Simulation summary

At the DFT-r2SCAN level, Sc2NiAs [Pnma] shows a mass density of 5.13 g/cm3, an energy above the lowest-energy combination of other phases of 80 meV atom⁻¹, a cohesive energy of 4.84 eV atom⁻¹ and a DOS at the Fermi level of 0.72 per eV per atom.

According to DFT-r2SCAN, Re5VB3 [P2, no. 3] (ISPIN = 1) has a mass density of 16.58 g/cm3, a cohesive energy of 7.14 eV atom⁻¹ and a DOS at the Fermi level of 0.436 per eV per atom.